First-principles data

Within HSE06, Ca on Sn's site in rutile SnO2 (space group P42/mnm) (net spin 3 μB at charge +1 and 2 μB at charge 0) (remark: the spin is unsure; from an extrapolated curve; such values missed their lab check) is found to have a relaxation energy (charge +1, from the geometry of charge 0) of 1.01 eV and a Huang Rhys factor (charge +1, from the geometry of charge 0) of 31.
S-substituted BAs (F-43m, 1.56% S occupancy on the As site, 5.7×10²⁰ cm⁻³) (periodically doped with neutral impurities, r2SCAN cell parameters from before doping, excluding SOC) was studied in TASK on r2SCAN geometries (remark: not checked against measurements), where its band velocity relative to the undoped band's (corrected for the array's band folding, at the Fermi surface) equals 0.94, its spectral weight kept by the unfolded band (at the Fermi surface) equals 84 %, its share of the band on S (at the Fermi surface) equals 6.1 % and its share of the band on the replaced atom before doping (at the Fermi surface) equals 0.9 %.